Q: What does r²SCAN+rVV10 give for Ba₂SiTe₂S₂ (space group P-1, No. 2)?
A: The magnetic moment per atom is 0.00 μ_B/atom.

Q: What does r²SCAN give for CeMgRu (space group C2/m, No. 12)?
A: The mass per unit volume is 6.54 g/cm3, the formation energy with respect to competing phases is 11 meV/atom, the E_coh is 4.34 eV per atom and the DOS(EF) is 0.75 per eV per atom.

Task: estimate the r²SCAN, against HSE06's band edges result for a Pdᵢ center in sinoite (disilicon dinitride oxide).
Answer: position of the defect's donor level below E_CBM 4.07 eV, acceptor level above the VBM 5.37 eV and deepest defect transition level, from the nearer of the VBM and CBM 2.53 eV

Q: What does r²SCAN give for a (133) slab of Ca₂TmCu₆Ge₆ (space group Fmmm, No. 69)?
A: The surface energy per unit area is 0.98 J/m^2.